Simulation summary

When MgSiP2 in R-3m is calculated with PET-OMAD-S (machine-learned potential), the total-energy difference E − E_Pna21 is 130.9 meV atom⁻¹. We ran GGA-PBE on NiPtTe₂ in R3m and found that its average DOS within approximately ±0.2 eV of the Fermi level is 0.522 states/eV per atom and its average band velocity magnitude at E_F is 6.936 10⁵ m/s. When AlN₃Sc₂ in P-3m1 is calculated with GGA-PBE, the average volume per atom is 10.5 Å³ per atom. When BaO₆PbZr₂ in P4/mmm (under uniaxial strain of +3% in the [110] direction) is calculated with GGA-PBEsol, the theoretical VBM–CBM gap is 2.95 eV.